compound	case	theory	remark	core-level Sb 3d5/2 binding-energy shift (relative to Sb bonded to 3 O in gaseous Sb(OEt)3) [eV]	final-state (screening) part of the Sb 3d5/2 shift (relative to Sb bonded to 3 O in gaseous Sb(OEt)3) [eV]
am-SiO2 with a surface OH concentration of 4.1 per nm²	Sb atom (in C2H5OSb; bonded to O, and to 2 O of the surface) of the adsorbed product of the step O-H* + O-Sb(OEt)2* → (O)2Sb(OEt)* + EtOH (earlier: Sb(OEt)3 binds at O-H and loses OEt as EtOH), coverage 0.69 per nm²	r²SCAN ΔSCF on r²SCAN+rVV10 geometries	not checked against measurements; one small patch, and a learned potential made the glass; the surface is metastable, as it has a lower form; the product may have lower forms; less sure, as electrons probably drifted into a level that the hole pulls down	0.51	-0.48